Task: estimate the PBEsol + Boltzmann transport with a constant mean free path result for Ca2Ag7 intermetallic (space group Cmcm) (r2SCAN structure, axes b < a < c) (remark: not checked against measurements).
Answer: transverse orbital magnetoresistance Δρ/ρ at Bλ = 100 T nm (averaged over three axes) 6.3 %, transverse orbital magnetoresistance Δρ/ρ at Bλ = 1000 T nm (averaged over three axes) 96 %, longitudinal orbital MR ratio [ρ(B) − ρ(0)]/ρ(0) at Bℓ = 100 T nm, three-axis mean 3.0 % and longitudinal orbital MR ratio [ρ(B) − ρ(0)]/ρ(0) at Bℓ = 1000 T nm, three-axis mean 38 %

Task: estimate the PBEsol + Boltzmann transport with a constant mean free path result for epsilon1-Cu3Ge (space group Pmmn) (r2SCAN structure, axes a < c < b) (remark: not checked against measurements).
Answer: transverse orbital magnetoresistance Δρ/ρ at Bλ = 100 T nm (averaged over three axes) 2.3 %, transverse orbital magnetoresistance Δρ/ρ at Bλ = 1000 T nm (averaged over three axes) 43 %, longitudinal orbital MR ratio [ρ(B) − ρ(0)]/ρ(0) at Bℓ = 100 T nm, three-axis mean 1.2 % and longitudinal orbital MR ratio [ρ(B) − ρ(0)]/ρ(0) at Bℓ = 1000 T nm, three-axis mean 21 %

Task: estimate the r²SCAN + Boltzmann transport with a constant mean free path result for 1T-RhTe2 (space group P-3m1) (r2SCAN structure) (remark: not checked against measurements; without dispersion, so weakly bound layers or chains may lie too far apart).
Answer: transverse orbital magnetoresistance Δρ/ρ at Bλ = 100 T nm (averaged over three axes) 0.78 %, transverse orbital magnetoresistance Δρ/ρ at Bλ = 1000 T nm (averaged over three axes) 24 %, longitudinal orbital MR ratio [ρ(B) − ρ(0)]/ρ(0) at Bℓ = 100 T nm, three-axis mean 0.59 % and longitudinal orbital MR ratio [ρ(B) − ρ(0)]/ρ(0) at Bℓ = 1000 T nm, three-axis mean 24 %

Q: What does r²SCAN + Boltzmann transport with a constant mean free path give for barium palladium phosphide (Ba2PdP3) (space group P21/c) (r2SCAN structure, axes a < b < c) (remark: not checked against measurements; without dispersion, so weakly bound layers or chains may lie too far apart)?
A: The transverse orbital magnetoresistance Δρ/ρ at Bλ = 100 T nm (averaged over three axes) is 4.2 %, the transverse orbital magnetoresistance Δρ/ρ at Bλ = 1000 T nm (averaged over three axes) is 87 %, the longitudinal orbital MR ratio [ρ(B) − ρ(0)]/ρ(0) at Bℓ = 100 T nm, three-axis mean is 2.6 % and the longitudinal orbital MR ratio [ρ(B) − ρ(0)]/ρ(0) at Bℓ = 1000 T nm, three-axis mean is 41 %.